Calculated properties

pucherite (BiVO4), F_{O} center, on the 8d position, fractional coordinates 0.15, 0.31, 0.04 / r²SCAN with HSE06 band edges / emission width at 300 K (hole capture at charge 0): 0.63 eV
spinel Y2MgS4 (Fd-3m), Mg on Y's site / r²SCAN with HSE06 band edges / emission width at 300 K (electron capture at charge 0): 0.49 eV
Ruddlesden–Popper Ba3Sn2O7, Sn_{i} center / r²SCAN with HSE06 band edges (remark: further charges may be stable) / emission width at 300 K (hole capture at charge +2): 0.60 eV
3R-WSe2 (R3m), Se vacancy, site 3a at 0 0 0.25 / r²SCAN+rVV10 with HSE06 band edges / emission width at 300 K (hole capture at charge -1): 0.19 eV